First-principles data

r²SCAN predicts that Cl at the Σ3 (111)[1-10] symmetric tilt grain boundary in bcc W (most stable interstitial site, one solute atom per 0.70 nm²) (remark: this method missed its lab check) has a segregation energy relative to a substitutional site in bulk W (negative = favorable segregation) of -2.49 eV.